Crystal & Symmetry & System & Method & Remark & Ca off-centering distance d$_{off}$ [Å] \\
\hline
zinc-blende GeSi & F$\bar{4}$3m & point defect Ca$_\text{Si}$, modeled as ordered, uncharged defect, with off-centering of the calcium atom & r2SCAN & rough, as its electronic state depends on the k-points & 0.88 \\